Calculated properties

Calculations on a Zn substitutional on Sn (Zn_Sn) in Sc5Ga2Sn (Fmmm) (site fraction 1/4) with PET-OMat-S (machine-learned potential) yield a ΔE_sub of 1.5 eV.
With DFT-HSE06, we obtain for a neutral Cu-on-Ge antisite (Cu_Ge) in CaYCu2Ge2 (P-3m1) (24-atom simulation cell, with respect to the elemental phases) (remark: doubtful: it includes the strain energy of another functional's geometry) a formation energy of 1.5 eV.
Calculations on the (11-20) facet of BaMnWO6 (P312) (slab thickness = 5.1 Å) with DFT-PBEsol yield a theoretical E_g of 1.0 eV.
Calculations on the (101) facet of SrRuGa (P4/nmm) (slab thickness = 7.5 Å) with DFT-r2SCAN yield a γ_surf of 1.1 J m⁻².
Calculations on the (100) facet of Sb2OS2 (Cmc21) (slab thickness = 5.8 Å) with rVV10 (remark: doubtful: the cells may differ in a second way, such as a distortion that only some of them made, so their differences needn't come from the stated change) yield a theoretical direct band gap of 0.774 eV.
Calculations on RhAsP (P21/c) with DFT-PBEsol yield a cell volume per atom of 16 Å³/atom.
Calculations on Bi substituting for Te (site 2 of 2) in Cd4STe3 (Pmm2) (1 in 12) with DFT-PBEsol (remark: doubtful) yield a ΔE_sub of 1.8 eV.
Calculations on the (11-20) facet of Ru2CoNi3 (P3m1) (slab thickness = 5.2 Å) with DFT-PBEsol yield a magnetic moment of 0.6 μB/atom.
With DFT-PBEsol, we obtain for the (010) facet of CaAuBiSe3 (P21/m) (slab thickness = 6.0 Å) an electron affinity (EA) of 3.2 eV.
With DFT-HSE06, we obtain for Rb2CuAuI6 (I4/mmm) a cell volume per atom of 42 Å³/atom.
Calculations on the (10-11) facet of ScCo6Ge6 (P6/mmm) (slab thickness = 11.3 Å) with PET-MAD-S 1.6 (machine-learned potential) yield a γ_surf of 1.7 J m⁻².
With mTASK, we obtain for the (100) facet of KH2MnPO5 (Pmn21) (slab thickness = 8.5 Å) (remark: not the ground state) a largest on-site spin moment of 4.696 Bohr magnetons.
With DFT-PBEsol, we obtain for the (110) surface of TiMn2Al (Fm-3m) (8.3 Å film) (remark: doubtful) a WF of 4.7 eV.
Calculations on a N substitutional on O (N_O) (site 4 of 4) in monazite-type CaSeO4 (site fraction 1/16) with DFT-HSE06 yield a unit-cell parameter a of 6.785 Å, a unit-cell parameter b of 7.166 Å, a lattice parameter c of 8.368 Å, an average distance from the impurity site to its closest neighbour of 1.740 Å and a volume change per atom of 1.076 %.
With DFT-r2SCAN, we obtain for Ta5RhPt4 (P4/mmm) a cell volume per atom of 16 Å³/atom.
With DFT-PBEsol, we obtain for the (100) facet of In2TiO3 (Pnma) (slab thickness = 12.0 Å) a theoretical E_g of 1.1 eV.